Calculated properties

compound	symmetry	system	theory	remark	result
Ge2SeTe	Cm	-	DFT-LDA	-	hole conductivity effective mass (directional harmonic mean) 0.058 mₑ
SiO2	P1	-1% axial strain in the [100] direction	DFT (r2SCAN)	doubtful	hole conductivity effective mass (directional harmonic mean) 4.757 mₑ
BaCaAg4Ge2S8	P222	-	DFT (r2SCAN)	-	hole conductivity effective mass (directional harmonic mean) 0.435 mₑ
chalcopyrite CdSiAs2	-	+2% axial strain in the [001] direction	DFT (r2SCAN)	-	hole conductivity effective mass (directional harmonic mean) 0.164 mₑ; energy relative to the unstrained structure 1.470 meV/atom; σ_uniaxial (tensile > 0) 1.057 GPa